At the r2SCAN meta-GGA level, NiLiF3 (R3c) shows a maximum local magnetic moment of 1.70 μB, a μ0M of 0.00 T and a FM stabilisation energy against the most favourable competing order of -31 meV per magnetic atom.
According to r2SCAN+rVV10, Cu2Ba3Cs2Sb2S10 (C2/m) has an average volume per atom of 26 Å³/atom.
At the r2SCANh level, TlBrO3 (R3m) shows a computed minimum direct band gap of 5.13 eV, a computed energy gap including spin-orbit interaction of 4.64 eV, a mass density of 6.22 g/cc and a signed distance to the hull of all other phases (positive above) of 245 meV per atom.
According to HSE06 hybrid DFT, Mg6Y2S9 (P-31m) has a computed band gap of 3.3 eV.
At the a study of an altermagnet's splitting in HSE06 (with r2SCAN+U+rVV10's k-mesh correction) level, Co2AsO4F (I41/amd) shows an average altermagnetic splitting ⟨ΔE⟩ from HSE06 of 0.067 eV.
At the r2SCAN meta-GGA level, Ga7Ni3 (Im-3m) shows a net magnetization of 0.0 μB per atom.
According to r2SCAN+U, Ca3MnO4 (P2/c) has a maximum local magnetic moment of 4.34 μB, a μ0M of 0.00 T and a FM stabilisation energy against the most favourable competing order of -3 meV per magnetic atom.
At the r2SCAN meta-GGA level, Na2Au3TlAs2 (R-3m) shows a formation energy per atom of -0.3 eV/atom.
At the r2SCAN+U level, FeCuK2F6 (Fm-3m) shows a net magnetization of 0.0 μB per atom.
According to r2SCAN meta-GGA, Mn2AsF (P4/mmm) has an average volume per atom of 16 Å³/atom.
At the r2SCAN+rVV10 level, CuCsCl2 (P3221) shows an average volume per atom of 30 Å³/atom.
At the r2SCAN meta-GGA level, IrSc4B2As (I4/mcm) shows a net magnetization of 0.0 μB per atom.
According to r2SCAN meta-GGA, Cd7Pt2Ba (P6/mmm) has an average volume per atom of 23 Å³/atom.
According to DD-RSH-CAM, with the vacuum from r2SCAN, the La3BN4(11-20) surface (R-3c) (against: water) has an ionisation energy (DD-RSH-CAM) of 3.08 eV and an E_vac − E_CBM (DD-RSH-CAM) of 0.86 eV.
At the r2SCAN meta-GGA level, VMnF5 (C2/c) shows a mass density of 3.62 g/cc, a signed distance to the hull of all other phases (positive above) of 9 meV per atom and a crystal binding energy relative to isolated atoms of 4.86 eV/atom.
At the r2SCAN meta-GGA level, Ga2CoMn (I4/mmm) shows a formation energy per atom of -0.2 eV/atom.
According to r2SCAN meta-GGA, RhFeF8 (C2/m) has an average volume per atom of 15 Å³/atom.
At the r2SCAN meta-GGA level, Au3AgY3Lu (R-3m) (spin polarization neglected) shows a formation energy per atom of -0.8 eV/atom.
According to r2SCAN meta-GGA, C15 Ni2Hf has a mass density of 12.15 g/cc, a signed distance to the hull of all other phases (positive above) of 41 meV per atom, a crystal binding energy relative to isolated atoms of 5.68 eV/atom and a DOS at the Fermi level of 0.57 per eV per atom.
According to r2SCAN+rVV10, Bi2TeBr (R-3m) has a formation energy per atom of -0.4 eV/atom.
At the r2SCAN meta-GGA level, Ni3BaAs2 (P6/mmm) shows a computed band gap of 0.0 eV.
At the optB86b-vdW level, LaTe2S (Cmcm) shows a formation energy per atom of -1.3 eV/atom.
According to r2SCAN meta-GGA, CdRuLuH6 (F-43m) has an average volume per atom of 9 Å³/atom.
According to G0W0@HSE06, Cs2SiH6 (Fm-3m) (start: HSE06) has a lowest direct HSE06+G0W0 bandgap of 5.47 eV and a minimum direct gap minus fundamental gap (G0W0 on HSE06) of 0.36 eV.